Hg$_{3}$Pt$_{2}$Ir$_{3}$Te$_{6}$ in Cmcm, orthorhombic by r²SCAN -> crystallographic density D$_{x}$ 11.53 g cm⁻³, formation energy with respect to competing phases 80 meV atom⁻¹, E$_{coh}$ 3.63 eV per atom, DOS at the Fermi level 0.27 per eV per atom
LiAl$_{5}$O$_{2}$N$_{4}$ in P2/m, monoclinic by r²SCAN -> crystallographic density D$_{x}$ 3.07 g cm⁻³, formation energy with respect to competing phases 22 meV atom⁻¹, E$_{coh}$ 5.75 eV per atom
CaY7Si8Te24 in R3 by r2SCAN+rVV10 -> crystallographic density D$_{x}$ 4.87 g cm⁻³, formation energy with respect to competing phases 50 meV atom⁻¹, E$_{coh}$ 4.13 eV per atom, DOS at the Fermi level 0.27 per eV per atom
ScGeTe in P4/nmm, tetragonal by r²SCAN -> crystallographic density D$_{x}$ 6.09 g cm⁻³, formation energy with respect to competing phases 143 meV atom⁻¹, E$_{coh}$ 4.25 eV per atom, DOS at the Fermi level 0.48 per eV per atom
MgRhP in Pnma, orthorhombic by r²SCAN -> crystallographic density D$_{x}$ 5.94 g cm⁻³, formation energy with respect to competing phases 19 meV atom⁻¹, E$_{coh}$ 4.31 eV per atom, DOS at the Fermi level 0.38 per eV per atom
Cu$_{2}$BeGeSe$_{4}$ in I$\bar{4}$2m, tetragonal by r2SCAN+rVV10 -> crystallographic density D$_{x}$ 5.43 g cm⁻³, formation energy with respect to competing phases 35 meV atom⁻¹, E$_{coh}$ 3.80 eV per atom, DOS at the Fermi level 0.01 per eV per atom
NaSr6Ni4O15 in R32 by r²SCAN -> crystallographic density D$_{x}$ 5.23 g cm⁻³, formation energy with respect to competing phases 8 meV atom⁻¹, E$_{coh}$ 4.85 eV per atom, DOS at the Fermi level 0.40 per eV per atom
B20 MnSi in P213 by r²SCAN -> crystallographic density D$_{x}$ 5.83 g cm⁻³, formation energy with respect to competing phases -11 meV atom⁻¹, E$_{coh}$ 4.28 eV per atom, DOS at the Fermi level 0.25 per eV per atom [expt.: density 5.85 g/cm³ (X-ray)]
ThCoSi3 in I4mm by r²SCAN -> crystallographic density D$_{x}$ 7.63 g cm⁻³, formation energy with respect to competing phases -19 meV atom⁻¹, E$_{coh}$ 5.57 eV per atom, DOS at the Fermi level 0.31 per eV per atom
HfZr3Sn4O12 in P1 by r²SCAN -> crystallographic density D$_{x}$ 6.52 g cm⁻³, formation energy with respect to competing phases 40 meV atom⁻¹, E$_{coh}$ 6.30 eV per atom
Mg$_{2}$Ni$_{3}$O$_{8}$ in C2/m, monoclinic by r2SCAN+U -> crystallographic density D$_{x}$ 4.68 g cm⁻³, formation energy with respect to competing phases 74 meV atom⁻¹
SrHfSiO$_{5}$ in C2/c, monoclinic by r2SCAN+rVV10 -> crystallographic density D$_{x}$ 5.88 g cm⁻³, formation energy with respect to competing phases 9 meV atom⁻¹, E$_{coh}$ 6.97 eV per atom
Sb$_{11}$S$_{18}$ in P1, triclinic by r2SCAN+rVV10 -> crystallographic density D$_{x}$ 4.32 g cm⁻³, formation energy with respect to competing phases 84 meV atom⁻¹, E$_{coh}$ 3.19 eV per atom, DOS at the Fermi level 0.20 per eV per atom
Be2BPN4 in Pc by r²SCAN -> crystallographic density D$_{x}$ 3.31 g cm⁻³, formation energy with respect to competing phases 37 meV atom⁻¹, E$_{coh}$ 5.71 eV per atom
CuMg(OH)4 in P-1 by r2SCAN+U+rVV10 -> crystallographic density D$_{x}$ 3.04 g cm⁻³, formation energy with respect to competing phases 47 meV atom⁻¹
BaZn(PO$_{4}$)F in P1, triclinic by r²SCAN -> crystallographic density D$_{x}$ 4.71 g cm⁻³, formation energy with respect to competing phases 29 meV atom⁻¹, E$_{coh}$ 5.19 eV per atom
Ag$_{2}$SiSeS$_{2}$ in Cmc2$_{1}$, orthorhombic by r²SCAN -> crystallographic density D$_{x}$ 4.74 g cm⁻³, formation energy with respect to competing phases 38 meV atom⁻¹, E$_{coh}$ 3.55 eV per atom
ZrZnIn in P6$_{3}$/mmc, hexagonal by r²SCAN -> crystallographic density D$_{x}$ 7.72 g cm⁻³, formation energy with respect to competing phases 29 meV atom⁻¹, E$_{coh}$ 3.54 eV per atom, DOS at the Fermi level 0.33 per eV per atom
Ti$_{4}$AlB$_{5}$ in Cmcm, orthorhombic by DFT-LDA -> crystallographic density D$_{x}$ 4.58 g cm⁻³, formation energy with respect to competing phases 22 meV atom⁻¹, DOS at the Fermi level 0.32 per eV per atom
TiS2 in Pnma by r2SCAN+rVV10 -> crystallographic density D$_{x}$ 3.24 g cm⁻³, formation energy with respect to competing phases 38 meV atom⁻¹, E$_{coh}$ 5.17 eV per atom [expt.: TiS2 (CdI2 type, P-3m1): cohesive energy 326.2 kcal/mol, or 4.715 eV per atom; TiS2 (P-3m1): density 3.28 g/cm³]
Ni$_{3}$IrPt$_{6}$B in Cmcm, orthorhombic by r²SCAN -> crystallographic density D$_{x}$ 17.36 g cm⁻³, formation energy with respect to competing phases 117 meV atom⁻¹, E$_{coh}$ 5.63 eV per atom, DOS at the Fermi level 0.80 per eV per atom
LaNd6BiO12 in R-3 by r2SCAN+rVV10 -> crystallographic density D$_{x}$ 6.76 g cm⁻³, formation energy with respect to competing phases 63 meV atom⁻¹
Sr$_{31}$Mg$_{16}$Sb$_{32}$ in Cm, monoclinic by r²SCAN -> crystallographic density D$_{x}$ 4.28 g cm⁻³, formation energy with respect to competing phases 29 meV atom⁻¹, E$_{coh}$ 3.17 eV per atom, DOS at the Fermi level 0.23 per eV per atom
GeAs$_{2}$ in Pbam, orthorhombic by r²SCAN -> crystallographic density D$_{x}$ 4.86 g cm⁻³, formation energy with respect to competing phases -24 meV atom⁻¹, E$_{coh}$ 3.27 eV per atom